r²SCAN+SOC gives TaTi3CN [No. 8] a density of electronic states g(E) within roughly 0.2 eV on either side of the Fermi level of 0.707 states/eV per atom.
DFT (LDA) gives Sr2Rh [No. 225] (remark: doubtful: the average over energy may be far from the value at the Fermi level itself, and can even change the other way) a density of electronic states g(E) within roughly 0.2 eV on either side of the Fermi level of 0.896 states/eV per atom.